Simulation summary

1. clean (110) facet of Mo, MoOCl4 adsorbed on a full inhibitor layer of acetylacetone (enol) (bound by Hacac → C5H7O2* + ½ H2; 3.3 per nm²), less one molecule per cell,, 1.54 nm² supercell: r²SCAN+rVV10 shortest distance from the molecule's Cl to the surface's Mo 2.53 Å, shortest distance from the molecule's O to the surface's Mo 2.02 Å, height of the precursor's Mo above the undisturbed layer's top heavy atom -0.1 Å, net Bader charge of the adsorbed molecule -1.86 e